Calculated properties

Ba2SrNa (F-43m); DFT (PBEsol); bulk modulus 8 GPa
AuPS2 (Pm); vdW-DF2; bulk modulus 24 GPa
orthorhombic lead dibromide, pressurized to 2 GPa; r2SCAN meta-GGA; bulk modulus 35 GPa
SrAg2Se2 (P-3m1); HISS+SOC; bulk modulus 52 GPa
LiSiNO (R3m); DFT (PBEsol); bulk modulus 124 GPa
Sn2HfSiO6 (R3); rVV10; bulk modulus 46 GPa
NbVN (P31m); MACE-MPA-0 (machine-learned potential); bulk modulus 236 GPa
TiPdCu (I4mm); PET-MAD-S 1.6 (machine-learned potential); bulk modulus 144 GPa
HfNb3Ga2N2 (P3m1); DFT (PBEsol); bulk modulus 181 GPa
Hg3ZnS2Te2 (Amm2); Stillinger-Weber (force field); bulk modulus 60 GPa
YScAg4 (C2/m); SevenNet-0 (machine-learned potential); bulk modulus 73 GPa
CuSnAs2 (I-42d); SevenNet-0 (machine-learned potential); bulk modulus 58 GPa